With DFT-PBEsol, we obtain for Au$_3$Ir [I4/mmm] a volume of 16 Å³/atom.
With DFT-HSE06, we obtain for AgCuY$_2$ [Amm2] a volume of 24 Å³/atom.
Calculations on ZnGeO3 [C2/m] with Hartree-Fock yield a calculated band gap of 12.7 eV.
Calculations on SnAgSb [F$\bar{4}$3m] (+1.5% axial strain in the [001] direction) with PBEsol+D3(BJ) yield a volume of 24 Å³/atom.
With DFT-r2SCAN, we obtain for ZrTiNSe [R3m] a formation energy of -1.6 eV/atom.
Calculations on ordered AlP$_{0.5}$As$_{0.5}$ [R3m] with DFT (LDA) yield a calculated band gap of 1.2 eV.
With DFT-PBEsol, we obtain for Ba4SeTe3 [Cmmm] (+0.8% biaxial strain in the (001) plane) an energy relative to the unstrained cell of 0.987 meV/atom and a mean in-plane stress, positive in tension of 0.487 GPa.
Calculations on BeCd$_4$S$_5$ [I$\bar{4}$m2] with DFT-r2SCAN yield a volume of 23 Å³/atom.
With WC, we obtain for LaRb$_3$Cl$_6$ [R$\bar{3}$] (remark: doubtful) a hole mass (harmonic mean over directions) of 4.787 m_e.
Calculations on D03 GaFe$_3$ [Fm$\bar{3}$m] with HSE12 yield a calculated band gap of 0.0 eV.
Calculations on AlAgMg$_4$ [I422] with DFT (LDA) yield a density of states within about 0.2 eV of the Fermi level of 0.419 states/eV per atom.
With DFT (LDA), we obtain for ZrAgKF$_6$ [P312] (at 10 GPa) a calculated smallest direct gap of 2.680 eV.
With DFT-r2SCAN, we obtain for BaAuGe2 [R-3m] a density of states within about 0.2 eV of the Fermi level of 0.294 states/eV per atom, a mean Fermi velocity of 7.007 10⁵ m/s, a Drude plasma energy (mean over directions) of 4.054 eV, a Drude plasma energy (in the basal plane) of 4.262 eV, a Drude plasma energy (along c) of 3.601 eV and a resistivity times mean free path, ρλ (mean over directions) of 22.19 10⁻¹⁶ Ω m².
Calculations on Pt$_2$FeHf [P4/mmm] with HISS yield a magnetic moment of 0.7 μB/atom.
With DFT-PBEsol, we obtain for Al$_3$NP$_2$ [P3m1] (at 5 GPa) a volume of 16 Å³/atom.
With r²SCAN+SOC, we obtain for RhYSi [P4/nmm] a volume of 19 Å³/atom.
With DFT-PBEsol, we obtain for GaAlS3 [Cc] (+1.5% uniaxial strain along [001]) an energy relative to the unstrained cell of 1.174 meV/atom and a uniaxial stress, positive in tension of 1.178 GPa.
Calculations on TaYAs [I4/mmm] (under biaxial strain of +2.25% in the (001) plane) with MS-B86bl yield a volume of 21 Å³/atom.
With DFT-r2SCAN, we obtain for ZnGaInO$_4$ [R3m] (-3% equibiaxial strain in (11$\bar{2}$0), other strain components zero) a calculated band gap of 1.9 eV. In the lab, unstrained ZnGaInO4 (phase not stated) shows a band gap of 3.4 eV.
With SG4, we obtain for ScGa [P21/m] a density of states within about 0.4 eV of the Fermi level of 0.822 states/eV per atom.
Calculations on In$_2$BaSe$_2$Te$_2$ [Cccm] with DFT-r2SCAN yield a hole mass (harmonic mean over directions) of 0.763 m_e and a highest zone-centre vibration of the computed cell of 222.8 cm⁻¹.
Calculations on CsRbTe2 [Pmc21] (+1% biaxial strain in the (001) plane) with DFT-PBEsol yield an energy relative to the unstrained cell of 0.437 meV/atom and a mean in-plane stress, positive in tension of 0.170 GPa.
Calculations on Y$_2$LaC$_3$O$_9$F$_3$ [Amm2] with DFT-PBEsol (remark: doubtful: the cell and its end members may not have kept one structure) yield an energy of mixing from LaCO3F and YCO3F in the P-62m structure of 7.812 meV/atom.
With HSE12s, we obtain for L12 TiAl3 [Pm-3m] (+1% uniaxial strain along [110]) a density of states within about 0.2 eV of the Fermi level of 0.499 states/eV per atom, a mean Fermi velocity of 5.809 10⁵ m/s, an energy relative to the unstrained cell of 0.836 meV/atom and a uniaxial stress, positive in tension of 1.804 GPa.
Calculations on LiNbIrIn [F-43m] with BEEF-vdW (remark: without LO-TO splitting) yield a highest zone-center phonon of 450 cm-1.
With PBEsol+D3, we obtain for BaSrTeBr2 [P2/m] a hole mass (harmonic mean over directions) of 0.670 m_e and a highest zone-centre vibration of the computed cell of 155.1 cm⁻¹.
With r²SCAN+rVV10, we obtain for V$_2$Ni$_3$O$_8$ [P$\bar{1}$] a formation energy of -1.9 eV/atom.
Calculations on LuInSe2 [R3m] (+0.5% biaxial strain in the (0001) plane) with DFT-HSE06 yield a volume of 28 Å³/atom.
Calculations on IrZr$_2$ [I4/mcm] with DFT-HSE06 yield a volume of 20 Å³/atom.
Calculations on SnBeBaO$_4$ [Cm] with DFT-PBEsol yield a volume of 16 Å³/atom.
With DFT-HSE06, we obtain for ZrCa$_6$Se$_8$ [Fm$\bar{3}$m] a volume of 27 Å³/atom.
With DFT-r2SCAN, we obtain for CdCsP [P4/nmm] an electron effective mass of 0.27 m_e.